Calculated properties

1. the gas-phase ligand exchange Ir(hfac)(CO)2 + SiH2Cl2 → IrCl(CO)2 + SiH2ClOC(CF3)(CHC(CF3)(O)), hfac: hexafluoroacetylacetonate: PBE0-D3(BJ)//ωB97X-D3(BJ) (remark: not checked against measurements; the saddle lies below the separated products) H(TS) − H(separated reactants) at 298 K on the singlet (S = 0) surface 95.0 kJ mol⁻¹
2. chlorinated rutile TiO2(110), with 2.6 terminal Cl and 2.6 bridging Cl per nm², C atom (bonded to 3 H and O) of intact adsorbed MeOH, coverage = 0.87/nm2: PBEsol ΔSCF on r2SCAN+rVV10 geometries (remark: not checked against measurements) C 1s CLS (reference: C bonded to 3 H and O in gas-phase MeOH) -0.07 eV
3. gas-phase dissociative electron attachment e⁻ + Ti(SiMe3)(OMe)3 → Ti(OMe)3 + SiMe3⁻: ωB97M-V//ωB97X-D3(BJ) (remark: not checked against measurements) thermodynamic energy threshold E_thr at 0 K 1.06 eV
4. amorphous indium gallium zinc oxide with an atomic ratio of In:Ga:Zn = 1:1:2, Ga atom (neighbours O at 1.82, 1.82, 1.86 and 1.88 Å; nearest metal In at 2.95 Å), undefected host, quenched structure no. 7: HSE06 ΔSCF on r2SCAN geometries (remark: not checked against measurements; a learned potential made the glass) E_B(Ga 2p) − ⟨E_B(Ga 2p, defect-free film)⟩ -0.14 eV
5. rutile TiO2 with 1 Sc for Ti and 1 P for Ti in 16 formula units, lowest arrangement found, stress-free, space group Fmm2: r2SCAN+rVV10 (remark: not checked against measurements) fraction of O character at the top of the valence band 0.97, Ti contribution to the conduction band minimum 0.95, O contribution to the conduction band minimum 0.05
6. monoclinic zirconia, Tc substitutional on Zr, charge +2, spin 1/2, about C1 symmetry, nucleus: O with 1 Tc at 1.99 Å and 3 Zr at 2.24 to 2.44 Å, 1.99 Å from the atom with the most spin: r2SCAN on HSE06 geometries (remark: in a test radical the isotropic part was over 25% off the all-electron value) isotropic ¹⁷O hyperfine constant A_iso -6.52 MHz, anisotropic ¹⁷O hyperfine coupling constant b (A∥ = a + 2b) -9.94 MHz
7. amorphous HfO2 with 6.7 OH per nm², then with OH replaced by F at 5.0 per nm², recoil ejection of HfF from the surface, HfF (bridging ligands included) given a 26.71 eV kick normal to and out of the surface, 5 Hf-O and 1 F-Hf bonds to the surface, Hf lying 4.36 Å below the top atom, 1.19 nm² lateral cell, 0 K, one MD run, desorbing fragment = kicked atoms with retained ligands, minus any fragments that broke loose: r2SCAN molecular dynamics (remark: may be off, as the trajectory didn't conserve energy well; a learned potential made the glass) fragment rise at 10.3 fs 0.52 Å, fragment rise at 20.8 fs 1.02 Å, fragment rise at 32.8 fs 1.56 Å, fragment rise at 44.8 fs 2.04 Å, fragment rise at 58.3 fs 2.51 Å, fragment rise at 76.3 fs 3.04 Å
8. GaN(0001) surface precovered with 3/4 ML NH2 and 1/4 ML NH3 atop Ga, with 1.0 HF per nm² then adsorbed, removal of one surface atom as NH3(g), surface area of 1.05 nm² per cell: RPBE//r2SCAN+rVV10 (remark: not checked against measurements; an upper bound; the polar slab has an unscreened field) ΔE_rem (minimum over sites found, any ligands supplied by the surface) 0.01 eV
9. second intermediate of Si–Si bond scission in Si(OH)3–SiH(SiH3)2 (Si cluster model) by aqueous HF2⁻, 3 further explicit waters, etchant at 1 mol/L, associative path; at this point: with the bond broken and a new group on the center: ωB97M-V/SMD//B3LYP-D4 IAO-derived charge of the silicon center 1.99 e, net atomic charge of the leaving Si from IAO population analysis -0.45 e, Wiberg bond order of the new Si–F bond 0.62
10. aqueous conversion of [MoOCl2(OH)3]²⁻ (octahedral, doublet) to [MoO2Cl2(OH)]²⁻ (trigonal bipyramidal, doublet), water in the balanced reaction taken as liquid: ωB97M-V/SMD//B3LYP-D4 with 12 explicit outer waters and a learned potential's vibrations (remark: not checked against measurements; unsure by about 10 kJ/mol) standard Gibbs energy difference (products − reactants) at 25 °C 14.0 kJ mol⁻¹
11. gaseous Co(NH2NH)(EtCp): ωB97X-D3(BJ) molecular dipole moment 3.06 D
12. sapphire (alumina), H–Hf complex (H_i–Hf_Al), net spin moment: 0 μB for charge 0, 1 μB for charge -1: DD-r2SCAN (remark: such values missed their lab check) energy released on relaxing charge state 0 from the equilibrium geometry of charge state -1 to its own 1.18 eV, Huang–Rhys factor S for relaxation in charge state 0 from the geometry of charge state -1 14, effective mode energy in charge state 0, one-dimensional 0/-1 configuration coordinate 74 meV, energy released on relaxing charge state -1 from the equilibrium geometry of charge state 0 to its own 1.16 eV, Huang–Rhys factor S for relaxation in charge state -1 from the geometry of charge state 0 14, effective mode energy in charge state -1, one-dimensional 0/-1 configuration coordinate 73 meV